| Compound | Space group | System | Method | Remark | Result |
|---|---|---|---|---|---|
| InPd5AgSb | I4mm | - | r²SCAN | - | density 10.90 g/cm^3; average nearest-neighbor distance 2.768 Å; a-axis lattice constant 4.806 Å; unit cell dimension c 11.56 Å; average distance between Ag and its 10 nearest neighbours 2.845 Å; average distance between Pd and its 10 nearest neighbours 2.820 Å |
| (101)-oriented Fe2EuP2 surface | I4/mmm | 3.5 Å slab | PBEsol | - | surface energy per unit area 2.0 J/m^2 |
| Hf2S | P-3m1 | (11-20) surface, 5.1 Å film | HSE06 | - | computed band gap 0.0 eV |
| (10-11)-oriented Au2Pd surface | R-3m | 3.7 Å slab | SG4 | - | electronic DOS in a window of about ±0.2 eV centered on the Fermi energy 0.711 states/eV per atom |
| Mg3RhAl3Si2 | P-62m | - | r²SCAN | - | a-axis lattice constant 6.660 Å; unit cell dimension c 3.970 Å; density 3.408 g/cm^3; average nearest-neighbor distance 2.612 Å; closest atom–atom distance 2.567 Å |
| (11-20)-oriented CsHSe surface | R3m | 11.2 Å slab | sX-LDA | - | E_vac − E_CBM 1.7 eV |
| CoIr2Sc3 | P-3m1 | - | HSEsol | doubtful: the average over energy may be far from the value at the Fermi level itself, and can even change the other way | spin polarization around the Fermi energy 4.66 % |
| NiMnSrGe2 | I-4m2 | - | r²SCAN | - | heat of formation -0.5 eV atom⁻¹ |